1. (100)-oriented CuAl2AsSe2 surface (I-4m2), 9.9-Å-thick slab: HSE12 ionization energy 4.88 eV
2. La2FePdO6 (lanthanum iron palladium oxide) (R-3), (11-20) facet, 5.6-Å-thick slab: r2SCAN+rVV10 (remark: not the ground state) ionization energy 5.30 eV
3. Ag2HgI4 (I-42m), (101) surface, 5.7 Å film: DFT (r2SCAN) ionization energy 6.15 eV
4. MgHg2Te3 (magnesium mercury telluride) (Cmc21), (100) facet, 6.9-Å-thick slab: DFT (PBEsol) ionization energy 5.54 eV